Simulation summary

Formula & System & Functional & Remark & Result \\
\hline
Zr3GeO8 (001) [I-42m] on CaZn2As2 (0001) [P-3m1] & - & r2SCAN+rVV10 & - & work of separation 0.51 J/m²; shortest distance across 2.17 Å; interface dipole -0.76 eV \\
Ag (100) [Fm-3m] on MoSi2 (001) [I4/mmm] & - & r2SCAN+rVV10 & - & work of separation 2.17 J/m²; shortest distance across 2.43 Å; contact potential -0.24 eV \\
Y4C5 (010) [Pbam] on SrY2O4 (100) [Pnma] & - & r2SCAN+rVV10 & - & shortest distance across 2.15 Å; interface dipole 1.58 eV \\
CuAlTe2 (001) [I-42d]/ZrSiO4 (110) [I4_1/amd] stack & - & r2SCAN+rVV10 with HSE06 band edges & - & valence offset (film less substrate) 3.32 eV; conduction offset (film less substrate) -1.06 eV \\
CuInSe2 (110) [I-42d] on BaTiO3 (11-20) [R3m] & - & r2SCAN+rVV10 & - & work of separation 1.01 J/m²; shortest distance across 2.25 Å; interface dipole 1.19 eV \\
Ta3Sn/AlN (10-10) contact & - & r2SCAN & - & interface energy 2.50 J/m² \\
PtAl2 on ZnTe(001) & - & r2SCAN & - & interface energy 0.92 J/m² \\
Fm-3m PbSe(110) on P-43m Cu3NbS4(110) & - & r2SCAN+rVV10 with HSE06 band edges & - & valence offset (film less substrate) 0.89 eV \\
film of HfN (100) [Fm-3m] on La2O3 (110) [Ia-3] & - & r2SCAN+rVV10 with HSE06 band edges & this method failed a lab check: a barrier's change between two metals on one substrate & electron barrier 0.51 eV; hole barrier 4.40 eV \\
Cl interstitial at the MoSi2(110)/Si(111) interface & 1.95×10¹⁴ cm⁻² & r2SCAN & another sort of site lies lower; a nearly equal site gives another shift; the contact is strongly strained; a lone dopant may differ; an idealized interface; this method failed its lab check & segregation energy (from the interior of Si) -2.41 eV \\
YPt3 on GaN(000-1) & - & r2SCAN with HSE06 band edges & this method failed its lab check & electron barrier 0.32 eV; hole barrier 2.84 eV \\
CdZnTe2 (001) [P-4m2] [zincblende (100)]/CuAlTe2 (001) [I-42d] stack, lattice match 2 & - & r2SCAN+rVV10 & not checked against measurements & valence offset (film less substrate) -0.48 eV; conduction offset (film less substrate) -0.93 eV \\
CoSn2 (101) [I4/mcm] on Cu2HgSiSe4 (010) [Pmn2_1] & - & r2SCAN+rVV10 & this method failed a lab check: work of separation & work of separation 0.68 J/m² \\
P63/mmc NbSe2(0001) on P-6m2 TaN(10-10) & - & r2SCAN+rVV10 & - & work of separation 0.52 J/m²; shortest distance across 3.09 Å; contact potential 0.28 eV \\
interface of β-(Al0.25Ga0.75)2O3 with β-(Al0.625Ga0.375)2O3 on a (010) β-(Al0.25Ga0.75)2O3 substrate & - & a dielectric-dependent hybrid + spin-orbit coupling & - & electron barrier from the first layer into the second 0.826 eV; computed first layer's gap 5.583 eV; computed second layer's gap 6.528 eV \\
Mg(0001) on B-ended AlB2(10−14) (aluminium diboride structure) & - & r2SCAN+rVV10 & this method failed its lab check & work of separation 2.11 J/m²; work of adhesion (at most twice the metal's surface energy) 1.33 J/m²; contact angle 0 degrees \\
PdSi on Ge(111) & - & r2SCAN with HSE06 band edges & - & electron barrier 0.67 eV; hole barrier -0.02 eV \\
YbSi2 (11-20) [P6/mmm] on BPO4 (100) [I-4] & - & r2SCAN+rVV10 & - & shortest distance across 2.45 Å; interface dipole 0.86 eV \\
TiN (001) coating on Ta-terminated Ta2N (10−11) (ε-Fe2N type) & - & r2SCAN+rVV10 & - & work of separation 2.87 J/m²; work of adhesion (at most twice the metal's surface energy) 2.87 J/m²; contact angle 52 degrees; spacing 1.81 Å \\
TaAs2 (10-1) [C2/m] on Mo2B (101) [I4/mcm] & - & r2SCAN+rVV10 & - & work of separation 2.94 J/m²; shortest distance across 2.26 Å; contact potential 1.01 eV \\
Ti (0001) [P6_3/mmc] on Pr2O3 (0001) [P-3m1] & - & r2SCAN+rVV10 & - & shortest distance across 1.96 Å; interface dipole 2.51 eV \\
LaOs2/Ge (001) contact & - & r2SCAN & - & interface energy -1.05 J/m² \\
Cd/Ga2AsSb (110) contact & - & r2SCAN with HSE06 band edges & this method failed a lab check: a barrier's change between two contacts on one III–V crystal; this method failed a lab check: a barrier's change between two nitrides or other such compounds on Si or Ge & electron barrier 0.25 eV; hole barrier 0.16 eV \\
Pa (110) [I4/mmm] on MoS2 (0001) [P6_3/mmc] & - & r2SCAN+rVV10 & - & shortest distance across 2.78 Å; interface dipole -1.23 eV \\